When N on O's site next to N on O's site in MgO in Fm-3m (charge -1, spin 1/2, about D2h symmetry, nucleus: Mg with 5 O at 2.11 to 2.13 Å and 1 N at 2.12 Å, 2.12 Å from the atom with the most spin, mean of 4 alike) is calculated with r2SCAN on HSE06 geometries (remark: the isotropic part lacks core polarization), the isotropic ²⁵Mg hyperfine coupling a is -2.80 MHz and the axial ²⁵Mg hyperfine coupling b (A∥ = a + 2b) is -0.83 MHz.